Q: What does DFT-PBEsol give for Pb4SnSe5 in I4/mmm (+1.5% isotropic strain within the (001) plane)?
A: The (001) out-of-plane strain is -0.236 %.